Calculations on a (11-1)-oriented monoclinic BaCs₂O₄Si surface [C2/m, no. 12] with DFT-r2SCAN yield an ionization energy of 3.3 eV. Calculations on orthorhombic AuBiO₂ [Immm, no. 71] with DFT-r2SCAN yield a mass density of 10.17 g/cm^3, a formation energy ΔEcp relative to the most competing phases of 89 meV atom⁻¹ and a cohesive energy of 3.62 eV atom⁻¹. Calculations on Pd7Se4 [P21212] with DFT-r2SCAN yield a modulus of elasticity in shear of 29 GPa and a Young's modulus E of 80 GPa. Calculations on a neutral N vacancy in CeZr5N8 [Pmn21] with DFT-r2SCAN yield a change in total supercell magnetisation on introducing a vacancy of 1.08 μ_B. With r²SCAN+rVV10, we obtain for monoclinic Li₂MgSeSiTe₃ [Cm, no. 8] a bulk elastic modulus of 33 GPa. Calculations on TiSiO4 [Cmcm] with DFT-HSE06 yield a formation energy from the elements of -2.9 eV atom⁻¹. Calculations on Pt4Si7 [P-43m] with DFT-r2SCAN yield a net spin moment of 0.0 μB/atom. With band alignment in G0W0 (on r²SCAN's bands), we obtain for a (100)-oriented monoclinic As₂GeO₇ surface [C2, no. 5] a quasiparticle ionisation energy (IE) from G_0W_0 of 11.85 eV and a one-shot GW electron affinity at the most stable facet of 6.31 eV. With DFT-r2SCAN, we obtain for tetragonal B₂Fe₂Ga [I4₁/amd, no. 141] (elements: metals) a minimum site-exchange energy of two unlike atoms of 2.04 eV. With r²SCAN+rVV10, we obtain for Zr8O8TeSe3S4 [P4mm] a net spin moment of 0.0 μB/atom. Calculations on monoclinic Cu₂HgS₂SiTe₂ [C2, no. 5] with DFT-r2SCAN yield a formation energy from the elements of -0.3 eV atom⁻¹. Calculations on Ag3Ga3W2O12 [Ia-3d] with DFT-r2SCAN yield a bulk elastic modulus of 118 GPa. Calculations on trigonal GeNiO₆Te [P312, no. 149] with r²SCAN+U yield a formation energy from the elements of -1.4 eV atom⁻¹. Calculations on monoclinic AlIr₃Ti₂ [C2/m, no. 12] with DFT-r2SCAN yield an atomic volume of 14 Å^3/atom. Calculations on rhombohedral Ni₂PtSe₄ [R-3m, no. 166] with DFT-r2SCAN yield an atomic volume of 19 Å^3/atom. With DFT-r2SCAN, we obtain for KNb2CS2 [P-3m1] a mass density of 4.89 g/cm^3, a cohesive energy of 5.65 eV atom⁻¹ and a DOS at the Fermi level of 0.213 per eV per atom. Calculations on monoclinic Au₃Rh₂Zn₃ [P2₁/m, no. 11] (no spin) with DFT-r2SCAN yield a formation energy from the elements of -0.3 eV atom⁻¹. Calculations on hexagonal AlC₂ClNb₂Sc₂ [P6₃/mmc, no. 194] with DFT-PBEsol yield a net spin moment of 0.0 μB/atom. With DFT-r2SCAN, we obtain for Ba2ZnS3 [Pnma] a bulk elastic modulus of 47 GPa. With r²SCAN+rVV10, we obtain for monoclinic SbSe₃Ta₅ [Cm, no. 8] a net spin moment of 0.0 μB/atom. Calculations on Hf3GeN2 [P63/mmc] with r²SCAN+rVV10 yield a net spin moment of 0.0 μB/atom. Calculations on a (0001)-oriented rhombohedral InNi₃Se₂Sn surface [R-3m, no. 166] (sites: 2) with RPA, on RPBE's structures yield a CO adsorption energy (RPA) of -0.18 eV. With DFT-r2SCAN, we obtain for HfInB [C2/m] a mass density of 10.39 g/cm^3, a cohesive energy of 5.57 eV atom⁻¹ and a DOS at the Fermi level of 0.45 per eV per atom. With DFT-r2SCAN, we obtain for a (111)-oriented CrB-type BNi surface (remark: on (111), C next to B, H to B and Ni) a CH₄ dissociation barrier starting from the gas-phase molecule at the r2SCAN level of 1.26 eV, a dissociation barrier of adsorbed CH₄ (r2SCAN) of 1.32 eV, a r2SCAN transition-state energy for CH₄ dissociation of 1.26 eV and an adsorption energy ΔE_ads of CH₄ dissociated into neighboring fragments, calculated with r2SCAN of 0.13 eV. With DFT-HSE06, we obtain for LiLa2VO6 [R-3] a net spin moment of 0.0 μB/atom. With DFT-r2SCAN, we obtain for cubic CdCs₂F₆Mg [Fm-3m, no. 225] an atomic volume of 16 Å^3/atom. Calculations on In2Ga7AlAs10 [P1] with r²SCAN+rVV10 yield a computed bandgap energy of 1.0 eV. With r²SCANh, we obtain for rhombohedral CrGaGe₁₅Ru₁₅ [R3, no. 146] a computed bandgap energy of 0.5 eV. With r²SCAN+rVV10, we obtain for tetragonal AgLaSb₂ [P4/nmm, no. 129] a formation energy from the elements of -0.9 eV atom⁻¹. Calculations on a (01-12)-oriented gamma-Ni₃₁Si₁₂ surface (no spin) with DFT-r2SCAN yield an E_vac − EF of 4.8 eV. Calculations on a (20-23)-oriented hexagonal BaBeSi surface [P6₃/mmc, no. 194] with r²SCAN+rVV10 yield a surface formation energy of 0.9 J/m^2. With DFT-r2SCAN, we obtain for a (121)-oriented orthorhombic CoFe₂P₃Re₂W surface [Pnma, no. 62] an E_vac − EF of 4.5 eV.